We ran PBE+D3 on rocksalt SrS (Fm-3m) (remark: of the electrons alone, at long wavelengths) and found that its index of refraction (n) is 2.17 and its optical anisotropy Δn is 0.000. Measurements on it find a refractive index of 2.11 (at 590 nm).

We ran r²SCANh on MgTe2O5 (Pbcn) (remark: of the electrons alone, at long wavelengths) and found that its index of refraction (n) is 1.99 and its optical anisotropy Δn is 0.116.

We ran DFT-LDA on kyawthuite (BiSbO4) (remark: of the electrons alone, at long wavelengths) and found that its index of refraction (n) is 2.36 and its optical anisotropy Δn is 0.110.

When weissbergite (TlSbS2) (P-1) is calculated with PBE0 (remark: of the electrons alone, at long wavelengths), the index of refraction (n) is 2.70 and the optical anisotropy Δn is 0.593.

We ran r²SCAN+U with independent particles and r²SCAN+U's gap, at 589 nm on cubic perovskite RbCoF3 (r2SCAN+U relaxed structure) and found that its index of refraction (n) is 1.59 and its optical anisotropy Δn is 0.000904. As measured, RbCoF3 (Pm-3m) has a refractive index of 1.511 (at 589 nm).

We ran GGA-PBEsol on thenardite (Na2SO4) (Fddd) (on the r2SCAN structure) (remark: on the structure from r²SCAN, of the electrons alone, at long wavelengths) and found that its index of refraction (n) is 1.51 and its optical anisotropy Δn is 0.0157. Experimentally, it has a refractive index of 1.477 (at 589 nm, 293 K) and a size of the birefringence of 0.015 (thenardite, single crystal, at 589 nm).

We ran r²SCAN+U with independent particles and HSE06's gap, at 589 nm on Gd2CuO4 (I4/mmm) (r2SCAN+U relaxed structure) and found that its index of refraction (n) is 2.26 and its optical anisotropy Δn is 0.359.

We ran r²SCAN with independent particles and G0W0's gap, at 589 nm on rocksalt BaO (structure from r2SCAN relaxation) and found that its index of refraction (n) is 1.92 and its optical anisotropy Δn is 0.000. Experimentally, it has a refractive index of 1.98 (at 589 nm, made by fusion).

We ran revPBE on LiMnPO4 (Pnma) (remark: of the electrons alone, at long wavelengths) and found that its index of refraction (n) is 1.78 and its optical anisotropy Δn is 0.0398. In experiments on it, the refractive index is 1.669 (lithiophilite, at 589 nm, least principal value) and the size of the birefringence is 0.01 (lithiophilite, single crystal, at 589 nm).

We ran GGA-PBEsol on zincblende ZnS (F-43m) (structure from r2SCAN relaxation) (remark: on the structure from r²SCAN, of the electrons alone, at long wavelengths) and found that its index of refraction (n) is 2.47 and its optical anisotropy Δn is 0.000. In experiments on ZnS (F-43m), the refractive index is 2.37 (zincblende, average index). In experiments on ZnS (wurtzite, P63mc), the size of the birefringence is 0.004 (single crystal, at 1400 nm).

We ran RPBE on rocksalt KF (remark: of the electrons alone, at long wavelengths) and found that its index of refraction (n) is 1.37 and its optical anisotropy Δn is 0.000. In experiments on it, the refractive index is 1.36 (rocksalt, single crystal).

We ran r²SCAN with spin-orbit coupling, by independent particles and with the shift to HSE06's gap, at 589 nm on fluorite CdF2 (structure from r2SCAN relaxation) and found that its index of refraction (n) is 1.60 and its optical anisotropy Δn is 0.000. Experiment gives CdF2 (Fm-3m) a refractive index of 1.56 (C1 (fluorite), at 589 nm).